{"formula": "AlInAs2(001) [zincblende (100)] covered by TiN(100)", "xc": "r2SCAN+rVV10", "shortest film–substrate distance [angstrom]": 2.52, "interface dipole potential [eV]": -1.40}
{"formula": "BiScO3(010) covered by Ba3V2O8(01-12)", "xc": "r2SCAN+rVV10", "shortest film–substrate distance [angstrom]": 2.15}
{"formula": "Pm-3m YbIn(100) on F-43m BeTe(100)", "xc": "r2SCAN+rVV10", "shortest film–substrate distance [angstrom]": 2.73, "interface dipole potential [eV]": -0.973}
{"formula": "LaTaO4(001) covered by TiC(100)", "xc": "r2SCAN+rVV10", "shortest film–substrate distance [angstrom]": 2.08, "interface dipole potential [eV]": 1.09}
{"formula": "Cu2O(110) covered by PtCoO2(01-12)", "xc": "r2SCAN+rVV10", "shortest film–substrate distance [angstrom]": 1.85, "interface dipole potential [eV]": 0.632}
{"formula": "hexagonal CdS(11-20) covered by CoAl(110)", "xc": "r2SCAN+rVV10", "shortest film–substrate distance [angstrom]": 2.25, "interface dipole potential [eV]": 0.643}
{"formula": "MnO2(100) covered by CoSi(100)", "xc": "r2SCAN+rVV10", "shortest film–substrate distance [angstrom]": 1.66, "interface dipole potential [eV]": -2.49}
{"formula": "KBr(100) covered by HoHg(100)", "xc": "r2SCAN+rVV10", "shortest film–substrate distance [angstrom]": 3.04, "interface dipole potential [eV]": 2.04}